Calculated properties

## ScHfCN (#123)
r2SCAN results
magnetic moment: 0.0 μB/atom

## β-Nb2C (P-31m)
r2SCAN results
magnetic moment: 0.0 μB/atom

## Ta4C3N (#221)
r2SCAN results
magnetic moment: 0.0 μB/atom

## Cu5Al5GeO12 (Pm)
r2SCAN+U results
magnetic moment: 0.0 μB/atom

## Tl2W3O12 (#15)
r2SCAN+U results
magnetic moment: 0.0 μB/atom

## TiV2Tc2Co (P42/mmc)
r2SCAN results
magnetic moment: 0.2 μB/atom

## tungsten triboride (#194)
r2SCAN results
magnetic moment: 0.0 μB/atom

## Na2La2Mn2AlO10 (#139)
r2SCAN results
remark: the magnetic order is undecided
magnetic moment: 0.4 μB/atom

## Ag16Mg7PdSi8Se32 (#111)
HSEsol results
magnetic moment: 0.0 μB/atom

## AgScSCl2 (#11)
r2SCAN results
magnetic moment: 0.0 μB/atom

## Ba3B2Te6 (#167)
HSE06 results
magnetic moment: 0.0 μB/atom

## Nb7Co6Pt2Au4Hg2Sn7 (#38)
r2SCAN results
magnetic moment: 0.0 μB/atom